First-principles data

one-shot HSE06 on r2SCAN+rVV10 orbitals and geometries run on free-standing HfO2 slab (parent phase: tetragonal P42/nmc, orientation: (112), cation layers: 8), orientation given for a 3.6 × 3.6 × 5.2 Å bulk cell, uncapped film at its equilibrium in-plane lattice constants, areas referred to the as-cut film (remark: not checked against measurements; the film left that phase as it relaxed, and what it became depends on the search; the k-mesh can miss a band edge) finished: ionization energy averaged over both surfaces = 7.76 eV, EA (average of both surfaces) = 2.20 eV, computed band gap (counting any surface states) = 5.56 eV
r2SCAN+rVV10 run on free-standing (-111) slab of monoclinic (P21/c) HfO2 with 6 cation layers, bare, doped with 1 Zr for Hf per 44 Å² cell, dopants in the middle layers (remark: not checked against measurements; the k-mesh can miss a band edge) finished: ionisation energy on the higher-vacuum-level side = 6.85 eV, IE (lower-E_vac face) = 6.82 eV, electron affinity (EA) at the higher-vacuum-level face = 2.76 eV, EA (lower-vacuum-level face) = 2.73 eV, computed band gap (counting any surface states) = 4.09 eV
HSE06 on r2SCAN+rVV10 geometries run on a free-standing (011) film of 7 cation layers cut from polar orthorhombic (Pca21) ZrO2, polar axis c, bare (remark: not checked against measurements; it may have no barrier to the lower form; only metastable; the k-mesh can miss a band edge) finished: ionization energy at the positive polar face = 5.16 eV, ionization energy of the negative polar surface = 6.93 eV, electron affinity of the positive polar surface = 1.56 eV, electron affinity of the negative polar surface = 3.33 eV, computed band gap (counting any surface states) = 3.60 eV